Crystal; Symmetry; Functional; n; Birefringence Δn
LiAgF4; I4/mcm; r²SCAN, of the electrons alone; 1.767; 0.156